First-principles data

crystal; system; method; remark; log10 of the backward rate constant in s⁻¹ (300 °C, per site at unit coverages)
surface reaction NH₂(a) → NH(a) + H(a) on Mo(110) at a pre-existing NH coverage of 7.1 nm⁻²; in-plane cell area 1.12 nm²; harmonic transition-state theory on RPBE//rev-vdW-DF2; "the layer rearranges into a higher form than its reference, and a lower one may exist; the layer has a lower arrangement that the search missed; the barrier may be too high, as the path starts above the reactants' lowest state; the layer rearranges into a lower form than its reference; the search may have missed a lower arrangement of the layer"; 3.7